DFT results

* orthorhombic Cd2Pb3S3Se2 in Imm2, No. 44, cell parameters taken from Cd2Hg3S3Se2: r2SCAN hole effective mass m_h* harmonically averaged over directions 1.316 m_e
* Sr2AuGa in R3m: r2SCAN crystal density 5.159 g/cm3, nearest-neighbor distance averaged over all atoms 2.961 Å, cell parameter a 4.538 Å, length of lattice vector c 23.92 Å, average distance from the Au site to its 3 nearest neighbors 2.620 Å
* MgMnCo2 in R-3m: r2SCAN (remark: doubtful) formation energy per atom 0.11 eV atom⁻¹
* cubic gallium monophosphide in Pa-3, No. 205: r2SCAN B_0 82 GPa [measured: GaP (F-43m): bulk modulus = 89.8 GPa (adiabatic, ultrasonic)]
* tetragonal PdCu8 in I4/mmm, No. 139, under uniaxial strain of +2.4% in the [001] direction, other dimensions fixed: PBEsol E_strain 3.793 meV/atom, tension-positive uniaxial stress 4.747 GPa
* Ti2IrPtCu2Al2 in P-4m2: PET-OMat-S (machine-learned potential) formation energy per atom -0.70 eV atom⁻¹
* orthorhombic Ru2Ir3Co in Amm2, No. 38, uniaxial [100] strain of +2%: PBEsol cell parameter a 4.343 Å, unit-cell edge length b 2.682 Å, length of lattice vector c 13.81 Å, crystal density 17.30 g/cm3, nearest-neighbor distance averaged over all atoms 2.615 Å, shortest Ir nearest-neighbour distance 2.579 Å
* tetragonal CoAu2Ni2 in I4mm, No. 107, cell parameters taken from CoPd2Ni2: r2SCAN magnetic moment per atom 0.54 Bohr magnetons per atom